Within HSE06 on r²SCAN geometries, a Ga atom (neighbours O at 1.89, 1.91, 1.93 and 2.05 Å; nearest metal Ga at 2.86 Å; 1.9 Å from the defect) with the most spin in its sphere at an O vacancy with one H 2.0 Å away (charge 0; as H on metal; the missing O was bonded to 3 In and 1 Zn; the metals nearest to the vacant site are In at 1.9 Å, Ga at 1.9 Å, In at 2.5 Å, In at 3.0 Å and Zn at 3.0 Å) in amorphous mixed oxide of indium, gallium and zinc in the atomic proportions 4:1:1 (remark: a learned potential made the glass; the structure isn't a minimum in HSE06; it may ionize in a larger cell; this form is never the stable one in HSE06) is found to have a net s spin on the atom (in its PAW sphere) of 0.060 electrons, a net p spin on the atom (in its PAW sphere) of 0.079 electrons and a net d spin on the atom (in its PAW sphere) of 0.011 electrons.

anatase TiO2 with 1 La for Ti and 1 Sb for Ti in 16 formula units (lowest arrangement found, stress-free, space group P1) was studied in DD-PBE0 on r²SCAN+rVV10 geometries (remark: not checked against measurements; functionals give different space groups), where its calculated band gap equals 3.60 eV.